* m-ZrO2, O self-interstitial paired with Si at the Zr position (O_{i}–Si_{Zr}), charge 0, atom: Zr with 8 O at 2.07 to 2.44 Å, 2.4 Å from the defect: HSE06 ΔSCF on r²SCAN geometries (remark: such values missed their lab check, which had only other elements) Zr 3d BE shift vs. pristine crystal 0.00 eV
* monoclinic ZrHfO4 (Pc, No. 7), O vacancy (V_{O}), polar orthorhombic phase, Hf and Zr in alternate (001) planes, charge 0, on the O site with 2 Hf at 2.12 to 2.24 Å and 2 Zr at 2.15 to 2.26 Å, atom: Zr with 6 O at 2.05 to 2.24 Å, 2.1 Å from the defect: HSE06 ΔSCF on r²SCAN geometries (remark: such values missed their lab check, which had only other elements) Zr 3d BE shift vs. pristine crystal -1.25 eV